Simulation summary

Within transition-state theory on rev-vdW-DF2, a single C adatom on bare α-Al2O3(0001) (remark: the same calculation in r2SCAN+rVV10 missed its lab check on barriers; the prefactor is assumed, and may be tenfold off) is found to have a rate constant k<sub>hop</sub>(25 °C) per path, easiest direction of 1.9e-07 s⁻¹, a rate constant k<sub>hop</sub>(100 °C) per path, easiest direction of 0.0020 s⁻¹, a rate constant k<sub>hop</sub>(250 °C) per path, easiest direction of 83 s⁻¹ and a rate constant k<sub>hop</sub>(400 °C) per path, easiest direction of 32000 s⁻¹.